| Crystal | Space group | Case | Method | Result |
|---|---|---|---|---|
| Ni2LaAlAs2 | No. 164 | - | r²SCAN+rVV10 | DOS within ~0.2 eV of E_F 0.108 states/eV per atom |
| AuCuHgSiS4 | I-4 | - | HISS | theoretical VBM–CBM gap 1.75 eV |
| α-zirconium | - | - | DFT (PBEsol) | resistivity–mean free path product in the basal plane 14.91 10⁻¹⁶ Ω m²; ρλ along the c-axis 9.520 10⁻¹⁶ Ω m² |
| D019 Co3W | - | - | LDA (VWN) | DOS within ~0.2 eV of E_F 0.896 states/eV per atom; spin polarization around the Fermi energy -1.01 %; largest local magnetic moment (spin contribution) 0.250 μB |
| ordered AlP0.75As0.25 | No. 38 | biaxially strained by -4.5% in the (010) plane, cell otherwise fixed | GFN1-xTB (tight binding) | elastic strain energy 50.77 meV atom⁻¹; mean in-plane stress σ_∥ (positive = tensile) -9.343 GPa |
| CdTi2Mo | P4/mmm | - | r2SCAN meta-GGA | DOS within ~0.2 eV of E_F 0.864 states/eV per atom; average Fermi velocity 3.060 10⁵ m/s; ħω_p (directional average) 3.869 eV; ab-plane unscreened plasma frequency 3.898 eV; product of resistivity and electron mean free path, averaged over directions 12.54 10⁻¹⁶ Ω m²; resistivity–mean free path product in the basal plane 12.30 10⁻¹⁶ Ω m² |
| Y2LuCrO | P4/mmm | at 15 GPa | r2SCAN meta-GGA | net spin moment 0.70 μB per atom |
| C54 Al2Ru | - | - | DFT-LDA | atomic volume 13.4 A^3/atom |